DFT results

The (010) surface of Na3NbS4 (space group Fdd2) (ending in S over S, S and Na, from the bulk band edges) was studied in DFT (r2SCAN), where its ionization potential (IP) equals 6.37 eV. Within DFT (r2SCAN), double perovskite Sr₂YbSbO₆(010) surface (outermost layer O, subsurface O and SrO, from the bulk band edges) is found to have an ionization potential (IP) of 5.96 eV.